Calculated properties

r²SCAN+SOC gives IrY<sub>2</sub>Si<sub>2</sub> in No. 127 a formation energy per atom of -1.02 eV atom⁻¹.
r²SCAN gives BiMoTi<sub>4</sub> in No. 12 a formation energy per atom of -0.14 eV atom⁻¹.
HSE gives Al<sub>2</sub>Cu<sub>3</sub>Ti in No. 194 (remark: doubtful: it includes the strain energy of another functional's geometry) a formation energy per atom of -0.24 eV atom⁻¹.
r²SCAN predicts that Zr6N5O in C2/m has a formation energy per atom of -2.06 eV atom⁻¹.
SevenNet-0 (machine-learned potential) gives Rh<sub>3</sub>Ru in No. 123 a formation energy per atom of 0.03 eV atom⁻¹.
TM gives BiCaTeSeBr in No. 12 (remark: doubtful: it includes the strain energy of another functional's geometry) a formation energy per atom of -1.17 eV atom⁻¹.
LDA gives VNi12Sb3 in P4/mmm (remark: doubtful: it includes the strain energy of another functional's geometry) a formation energy per atom of -0.19 eV atom⁻¹.
GGA-PBEsol gives Pt2AuGa2 in P4/mbm a formation energy per atom of -0.49 eV atom⁻¹.